compound & space group & system & theory & remark & surface energy [J/m2] \\
\hline
B2 HfIr & - & (211) slab & PBE & - & 1.51 \\
cubic BePt & Pm-3m, #221 & (310) slab & r2SCAN & - & 1.89 \\
Cs2Ru3Rh3P5 & I-4m2 & (001) surface, another cut & r²SCAN+rVV10 & - & 0.83 \\
orthorhombic HfS$_{3}$Sn & Pnma, #62 & (101) slab & r²SCAN+rVV10 & - & 0.28 \\
tetragonal Al$_{3}$AuLa & I4mm, #107 & (100) slab & PBE & - & 1.19 \\
trigonal Ba$_{2}$IrPt & P-3m1, #164 & (10-10) slab & r2SCAN & - & 0.61 \\
Ce2BiN2 & I4/mmm & (001) slab & r2SCAN & - & 0.86 \\
LaPd3S4 & Pm-3n & (211) surface, another cut & r²SCAN+rVV10 & - & 1.14 \\
α-ThC2 & C2/c & (20-1) surface & r2SCAN & - & 1.64 \\
orthorhombic ordered Cs$_{0.5}$Na$_{0.5}$Pd$_{2}$As$_{2}$ & Amm2, #38 & (100) slab, alt. termination & r2SCAN & - & 0.39 \\
CsCl-type sodium fluoride & - & (210) slab & r2SCAN & - & 0.56 \\
tetragonal BBiO$_{3}$Ra$_{3}$ & P-42$_{1}$m, #113 & (101) slab & r²SCAN+rVV10 & - & 0.60 \\
Mg3CuZn2As4 & Pm & (11-1) surface & r2SCAN & - & 0.52 \\
monoclinic CaGa$_{4}$ & C2/m, #12 & (010) slab & r2SCAN & - & 0.70 \\
Nowotny–Juza AsLiMg & - & (111) slab & r²SCAN+rVV10 & may be polar & 0.82 \\
rhombohedral calcium cyanamide & R-3m, #166 & (01-12) slab & r²SCAN+rVV10 & - & 0.59 \\